With r2SCAN+D3(BJ), we obtain for Li4Ba2SrCaBi4 (space group C2/m, no. 12) (remark: doubtful: it includes the strain energy of another functional's geometry) an alloy formation enthalpy from the P-3m1 parent compounds Li2BaSrBi2 and Li2BaCaBi2 of 6.039 meV/atom.